First-principles data

## the gas-phase reaction PH2(OEt) → PH2 + OEt
a collision-limit estimate on r2SCAN-D4//PBE0-D3(BJ) results
remark: not checked against measurements
common logarithm of an upper bound on the high-pressure-limit rate constant in s⁻¹ at 200 °C: -13.9
common logarithm of an upper bound on the high-pressure-limit rate constant in s⁻¹ at 300 °C: -8.1
common logarithm of an upper bound on the high-pressure-limit rate constant in s⁻¹ at 400 °C: -4.0